formula, space group, system, theory, remark, result
low-cristobalite SiO2(101) with 4.9 single silanol groups per square nanometre, -, "reaction O-H* + MoOCl4 → O-MoCl4(OH)* (addition across a double bond), A = 1.63 nm² per surface cell", r2SCAN+rVV10, -, "ΔE_ZPE of the intrinsic activation barrier (adsorbed state → TS) -0.02 eV; ZPE(TS) − ZPE(separated reactants) 0.01 eV; zero-point vibrational energy (ZPVE) correction to the adsorption energy of the reactant before it reacts 0.03 eV; zero-point correction to ΔE_rxn, from the separated reactants to the product 0.01 eV"
ZnInGaO4, R3m, "substitutional Co impurity at the Ga site (Co_Ga), charge-neutral defect with 2 unpaired electrons, ordered configuration, averaged over crystal directions", PBEsol (partly with r2SCAN force constants) + T-matrix and Boltzmann transport, "the same calculation in r2SCAN missed its lab check; leaves out scattering by the defect's spin or reorientation; the real, disordered material conducts heat much less well", critical defect concentration for a 10% drop in κL at 300 K 6.8e+20 cm⁻³